{"formula": "amorphous InGaZnO4", "case": "O atom (bonded to 3 In and 1 Ga; to 2 In and 1 Ga without the defect; 3.05 Å from the defect) at an O vacancy holding one H (charge -1; as H on metal; the missing O was bonded to 3 In; nearest metals In at 1.9 Å, In at 2.0 Å, In at 2.2 Å, Zn at 3.0 Å and In at 3.1 Å)", "xc": "r2SCAN", "remark": "such values missed their lab check; a learned potential made the glass; it may ionize in a larger cell; metals trap two of the electrons, and in HSE06 such forms are almost never as stable as charge +1", "¹⁷O QCC (C_Q) [MHz]": 2.55, "quadrupole asymmetry parameter η": 0.80}